DFT results

Crystal & Symmetry & System & Method & Remark & Result \\
\hline
Tl₂OsCl₃Br₃ & Fmm2, No. 42 & - & HSE & - & magnetic moment 0.2 μB/atom \\
Al5YN6 & P4/mmm & - & GGA-PBEsol & - & volume 10 Å³/atom \\
Ba2SrZr3O9 & Cmmm & - & GGA-PBE & doubtful: it includes the strain energy of another functional's geometry & formation energy -3.3 eV/atom \\
Na₃V₆N₁₁ & P4bm, No. 100 & biaxially strained by +3.6% in the (100) plane, cell otherwise fixed & r²SCAN & - & electron effective mass 1.56 m_e \\
ZrNbCN & P4/mmm, No. 123 & (001) biaxial strain, ε = +2.4% & GGA-PBE & - & density of states within about 0.2 eV of the Fermi level 0.372 states/eV per atom; mean Fermi velocity 7.717 10⁵ m/s \\
CuPt-ordered GaAlAs₂ & - & - & PBE+D3(BJ) & - & calculated band gap 0.8 eV \\
CdHgSeTe & R3m, No. 160 & ε = +1% along [0001], all other strain components zero & GGA-PBEsol & - & mean distance to the nearest neighbour 2.696 Å; shortest distance from Se to its first shell of neighbours 2.642 Å; longest distance from Se to its first shell of neighbours 2.714 Å \\
ScInN₂ & I4₁/amd, No. 141 & - & DFT-LDA & - & energy relative to the R-3m structure 22.53 meV/atom \\